Computed values

tetragonal gallium aluminum antimonide Ga$_{4}$AlSb$_{5}$ (space group I-4m2), (100) face, 8.7 Å thick / GGA-PBEsol / electron affinity 4.1 eV
RbK2Bi intermetallic (space group P-6m2, No. 187), (11-20) surface plane, thickness t = 6.2 Å / WC / electron affinity 0.9 eV
ordered MoS0.5Se0.5Te (space group C2/m, no. 12), 2D sheet, 1-layer slab / HSE06+D3 (remark: doubtful) / electron affinity 4.3 eV
tetragonal potassium cerium selenide KCeSe$_{4}$ (space group P4/nbm), (100) face, 6.3 Å thick / PBEsol+SOC / electron affinity 4.0 eV
rhombohedral magnesium cadmium telluride Mg$_{4}$CdTe$_{5}$ (space group R3m), (11-20) face, 9.1 Å thick / HLE16 / electron affinity 4.0 eV
O3-CoO$_{2}$, sheet, 1 layer thick / HSE06+D3(BJ) (remark: doubtful) / electron affinity 6.9 eV
ZrTiO4 (space group P2/c), (010) surface, 5.1 Å film / PBEsol+U / electron affinity 4.0 eV
orthorhombic Cd$_{2}$STe (space group Pmc2$_{1}$), (010) face, 22.5 Å thick / HISS+SOC / electron affinity 4.2 eV